## CdMg4Se3Te2 in Cm
PBEsol results
elastic Debye temperature: 201.4 K
hole mass (harmonic mean over directions): 0.562 m_e

## Pd$_{2}$In$_{3}$Bi in Fmm2
HSE06 results
elastic Debye temperature: 200.8 K

## TaSn2 in Fddd
r2SCAN results
elastic Debye temperature: 270.0 K

## RuCu$_{4}$Al$_{5}$ in C2/m
r2SCAN results
elastic Debye temperature: 487.5 K

## Mn$_{3}$Co$_{2}$IrSi$_{6}$ in C2/m
HSE06 results
elastic Debye temperature: 487.1 K

## LiI in P6$_{3}$/mmc
PBEsol+D3(BJ) results
elastic Debye temperature: 220.8 K
experimental value: LiI (rocksalt, Fm-3m): Debye temperature = 178 K (from elastic constants, low-temperature limit)

## Ca$_{2}$MgO$_{3}$ in Immm
HSE06 results
elastic Debye temperature: 711.9 K

## Y$_{4}$AsN$_{2}$Se in P2/m
HSE06 results
elastic Debye temperature: 441.6 K